formula, symmetry, case, method, remark, calculated smallest direct gap [eV]
Cd2OSe(110), Cmc2_1, t_film = 10.8 Å, HSEsol, "doubtful: the cells may differ in a second way, such as a distortion that only some of them made, so their differences needn't come from the stated change", 1.537